Hf2PbBaO6 (P4/mmm, #123) by HSE06@PBE => calculated Eg^dir 4.983 eV
B2 W0.5Mo0.5 by DFT (PBEsol) => lattice parameter a 3.144 angstrom, D_calc 14.95 g cm⁻³, mean nearest-neighbour distance 2.723 angstrom, distance from molybdenum to the closest atom in its first coordination shell 2.723 angstrom, maximum distance from Mo to its first-shell neighbors 2.723 angstrom
Mo2CuCo (P3m1) by MACE-MPA-0 (machine-learned potential) => lowest q = 0 optical phonon frequency ν_opt (minus sign if imaginary) 12.83 cm⁻¹
GaIn3Te2Se2 (F222, #22) by HSE06 hybrid DFT => calculated Eg^dir 0.446 eV
Ti2CaBaO6 (P4/mmm, #123), +1% uniaxial strain along [110] by r2SCAN meta-GGA => average transverse strain -0.230 %
ordered Hf0.75Zr0.25O2 (Pmm2, #25) by DFT (PBEsol) => formation energy per atom -3.6 eV per atom
Co3Si2 (P-6m2, #187) by PET-OMat-S (machine-learned potential) => formation energy per atom -0.3 eV per atom
CuPt-ordered GaAs0.5Sb0.5, +3% uniaxial strain along [0001], other dimensions held by DFT (PBEsol) => strain energy 8.134 meV atom⁻¹, tension-positive uniaxial stress 3.387 GPa